* (111)B-oriented InAs with a clean 2×2 surface, neutral Al atom on In's site, periodic surface cell, 1.92 nm²: ωB97M-V//r2SCAN+rVV10 (remark: r2SCAN+rVV10 missed its lab check) subsurface segregation energy from layer 6 to layer 2, negative if favored -0.10 eV, segregation energy from layer 6 to layer 4, negative if favorable 0.09 eV
* bare Ir(111), band of the symmetric Ir-O stretch of OH bonded to two Ir (one mode per cell) at the reacting site before the step OH* → O* + H* (earlier: OH is adsorbed alone), 1.0 nm² cell: DFT-PBEsol (remark: not checked against measurements) surface-normal component of the infrared intensity per cell 4.5 km/mol
* B1 MgO, Mg-site Co, charge +2, spin 1/2, about D3d symmetry, nucleus: Mg with 6 O at 2.07 to 2.13 Å, 2.99 Å from the atom with the most spin, mean of 12 alike: hybrid DFT (HSE06) (remark: the isotropic part lacks core polarization) ²⁵Mg isotropic hyperfine coupling constant -0.62 MHz, axial component b of the ²⁵Mg hyperfine tensor (A∥ = A_iso + 2b) -0.24 MHz
* the reaction TiCpCl2* → TiCpCl* + Cl* on Si-terminated TiSi(210) (axes b < c < a): r2SCAN+rVV10//rev-vdW-DF2 (remark: the same calculation in rev-vdW-DF2 missed its lab check) reaction barrier measured from the adsorbed reactant 0.43 eV
* monoclinic ZrO2 [P21/c], C on O's site, on the O site with 3 Zr neighbours at a mean 2.09 Å, net spin 0 μB at charge +6 and 1 μB at charge +5: DD-r2SCAN (remark: it has rearranged away from the named sites; one charge is never the lowest (negative U); an unsure charge correction; the host also self-traps holes; such values missed their lab check) vertical emission energy for radiative hole capture at charge state +5 1.09 eV, vertical absorption energy for exciting a valence band electron to the defect at charge +6 4.90 eV
* IrO₂ [P4₂/mnm], Si diffusing interstitially: PBEsol on r2SCAN geometries (remark: not checked against measurements) Em along [001] 0.92 eV, Em (3D) 1.29 eV, solution energy at the highest saddle point, relative to bulk Si 1.97 eV
* decomposition of adsorbed RuCl₂(CO)₃ to adsorbed RuCl₂(CO)₂ and CO over the ruthenium (0001) surface with 7.9 preadsorbed CO per square nanometer, cell cross-section 1.02 nm^2: harmonic transition-state theory on optB88-vdW//rev-vdW-DF2 (remark: the same calculation in rev-vdW-DF2 missed its lab check on clean surfaces' barriers; may be too fast, as any rise to the separated fragments isn't counted) log10 of the forward rate coefficient in s⁻¹ at 200 °C 7.5, log10 of the forward rate coefficient in s⁻¹ at 300 °C 8.4, log10 of the forward rate coefficient in s⁻¹ at 400 °C 9.0, log10 of the reactive sticking coefficient at 300 °C, neglecting site blocking by the layer 0.0
* gas-phase protolysis Pt(CH3)(NH2)(cod) + NH3 → Pt(NH2)2(cod) + CH4, cod: 1,5-cyclooctadiene: transition-state theory with Eckart tunneling on PBE0-D3(BJ)//ωB97X-D3(BJ) (remark: the same calculation in ωB97M-V missed its lab check on rates) common logarithm of the high-pressure limiting rate coefficient in cm³ molecule⁻¹ s⁻¹ at 100 °C -38.1, common logarithm of the high-pressure limiting rate coefficient in cm³ molecule⁻¹ s⁻¹ at 200 °C -33.3, common logarithm of the high-pressure limiting rate coefficient in cm³ molecule⁻¹ s⁻¹ at 300 °C -29.9, common logarithm of the high-pressure limiting rate coefficient in cm³ molecule⁻¹ s⁻¹ at 400 °C -27.5